First-principles data

compound  symmetry  case  functional  remark  result
BaMgGa3  No. 22  -  DFT-LDA  -  density of states within about 0.4 eV of the Fermi energy 0.349 states/eV per atom
V4CrMo5  No. 38  -  r²SCAN  -  density of states within about 0.4 eV of the Fermi energy 0.656 states/eV per atom; maximum phonon frequency at Γ (simulation cell) 306.2 cm-1; alloy formation enthalpy from the I4/mmm parent compounds V2Cr3 and V2Mo3 20.86 meV per atom
Nb2Ag  No. 12  -  WC  -  density of states within about 0.4 eV of the Fermi energy 0.697 states/eV per atom
SnZr3STe7  No. 156  biaxial ε∥ = -1.2%, (0001) plane  DFT-LDA  -  density of states within about 0.4 eV of the Fermi energy 0.378 states/eV per atom
Hf4Ge4SeS3  I4mm  -  MVS  doubtful  density of states within about 0.4 eV of the Fermi energy 0.071 states/eV per atom
Ge13C  No. 119  under biaxial strain of +2% in the (001) plane, other dimensions fixed  GGA-PBEsol  -  density of states within about 0.4 eV of the Fermi energy 0.118 states/eV per atom; elastic strain energy 8.699 meV per atom; direction-averaged in-plane stress σip (positive for tension) 3.126 GPa
Zr5TiO6  No. 174  -  DFT-LDA  -  density of states within about 0.4 eV of the Fermi energy 0.169 states/eV per atom
TiWCoPt  No. 47  -  r²SCAN  -  density of states within about 0.4 eV of the Fermi energy 0.812 states/eV per atom
TaPt2S3Te3  No. 8  -  HISS  -  density of states within about 0.4 eV of the Fermi energy 0.335 states/eV per atom
NbMo3S4Se2Te2  P3m1  -  DFT-LDA  -  density of states within about 0.4 eV of the Fermi energy 0.392 states/eV per atom
Zr2SeS  No. 74  -  WC  -  density of states within about 0.4 eV of the Fermi energy 0.642 states/eV per atom
W2Al  I4/mcm  -  HSE  -  density of states within about 0.4 eV of the Fermi energy 0.408 states/eV per atom; maximum phonon frequency at Γ (simulation cell) 556.9 cm-1
TiNb3B4  Cm  -  GGA-PBEsol  -  density of states within about 0.4 eV of the Fermi energy 0.289 states/eV per atom; G_Hill 206.0 GPa; E_Hill 490.1 GPa; maximum phonon frequency at Γ (simulation cell) 666.3 cm-1; alloy formation enthalpy from the Cmcm parent compounds NbB and TiB -14.02 meV per atom; Poisson's ratio (Hill) 0.190
Ce4Mn4SiGe3  No. 107  -  HSE  -  density of states within about 0.4 eV of the Fermi energy 0.725 states/eV per atom; alloy formation enthalpy from the P4/nmm parent compounds CeMnSi and CeMnGe 1.099 meV per atom
Ta4CO3  No. 221  -  DFT-LDA  -  density of states within about 0.4 eV of the Fermi energy 0.575 states/eV per atom
Sc2Ag2AlIn  Pm  -  HISS  -  density of states within about 0.4 eV of the Fermi energy 0.469 states/eV per atom; alloy formation enthalpy from the P-6m2 parent compounds ScAgIn and ScAgAl 10.48 meV per atom
Ca2FeCo3Si4  No. 21  -  DFT-LDA  -  density of states within about 0.4 eV of the Fermi energy 0.556 states/eV per atom; alloy formation enthalpy from the I4/mmm parent compounds CaFe2Si2 and CaCo2Si2 -7.410 meV per atom
Ti8ZnPt3  C2/m  -  GGA-PBEsol  -  density of states within about 0.4 eV of the Fermi energy 0.772 states/eV per atom; G_Hill 72.93 GPa; E_Hill 190.4 GPa; maximum phonon frequency at Γ (simulation cell) 328.5 cm-1; alloy formation enthalpy from the I4/mmm parent compounds Ti2Pt and Ti2Zn 0.471 meV per atom; Poisson's ratio (Hill) 0.306
TaRhPtMn  I-4m2  -  optB88-vdW  -  density of states within about 0.4 eV of the Fermi energy 0.735 states/eV per atom; maximum spin magnetic moment on a single atom 2.612 μ_B
LaTi2Ir3  No. 123  -  vdW-DF  -  density of states within about 0.4 eV of the Fermi energy 0.633 states/eV per atom
LaMn2Ge2N  No. 65  biaxial ε∥ = -2%, (001) plane  HSE  -  density of states within about 0.4 eV of the Fermi energy 0.389 states/eV per atom; maximum spin magnetic moment on a single atom 3.664 μ_B; elastic strain energy 7.217 meV per atom; direction-averaged in-plane stress σip (positive for tension) -3.400 GPa
Sc4TiVNi6  No. 12  -  vdW-DF-C09  -  density of states within about 0.4 eV of the Fermi energy 0.872 states/eV per atom
Ge2Si3C2  No. 160  at p = 6 GPa  optB86b-vdW  -  density of states within about 0.4 eV of the Fermi energy 0.157 states/eV per atom
AlCd  No. 187  periodic 1/1 multilayer  GGA-PBEsol  -  density of states within about 0.4 eV of the Fermi energy 0.410 states/eV per atom